Simulation summary

| crystal | space group | theory | remark | result |
|---|---|---|---|---|
| Na2Cu(AsO4)(CO3) | P21/m | r2SCAN shifted to the HSE06 gap | - | theoretical onset above band gap 0.00 eV; onset of direct absorption at 10 per μm 2.64 eV; direct absorption at 589 nm 0.00 per μm; efficiency of an ideal solar cell 0.5 μm thick by direct absorption 12.9 % |
| PtPdRh6 | P4/mmm | r²SCAN | - | interband ε2 (0.5 eV) 154; interband ε2 (0.75 eV) 80; interband ε2 (1 eV) 61; interband ε2 (1.25 eV) 51; interband ε2 (1.5 eV) 40; interband ε2 (2 eV) 28 |
| SrRhZn2 | Cmcm | r²SCAN | metallic, and in good metals electrons carry most of the heat | bulk over shear modulus 2.32; longitudinal sound speed 3.62 km/s; transverse sound speed 1.89 km/s; mean sound speed 2.12 km/s; Debye temperature 228 K; minimum lattice thermal conductivity 0.54 W/(m K) |
| antifluorite Na2Se | Fm-3m | r2SCAN+rVV10 shifted to the HSE06 gap | - | onset of direct absorption at 10 per μm 3.85 eV; direct absorption at 589 nm 0.00 per μm; efficiency of an ideal solar cell 0.5 μm thick by direct absorption 3.9 % |